Calculated properties

We ran ωB97M-V//ωB97X-D3(BJ) on the product complex of the gas-phase abstraction Ru(Me-amd)2(CO)2 + OH → Ru(CH3NC(CH3)NCH2)(Me-amd)(CO)2 + H2O (doublet; Me-amd: N,N'-dimethylacetamidinate) (remark: not checked against measurements) and found that its enthalpy at 298 K relative to the separated reactants is -156.7 kJ/mol.
When an O atom (bonded to 3 In and 1 Zn; 3.04 Å from the defect) at an O vacancy (charge +2; the missing O was bonded to 2 In and 1 Zn; nearest metals Zn at 1.9 Å, In at 1.9 Å, In at 2.3 Å, In at 3.1 Å and In at 3.2 Å) in amorphous 4:1:1 indium-gallium-zinc oxide is calculated with r2SCAN (remark: not checked against measurements; a learned potential made the glass; without the cell's charged background, about 0.2 eV higher per unit of positive charge; with the core hole its sign may differ), the initial-state O 1s binding-energy shift (relative to its element's mean in the defect-free film) is 0.76 eV and the initial-state O 1s binding-energy shift (relative to the same atom without the defect) is -0.17 eV.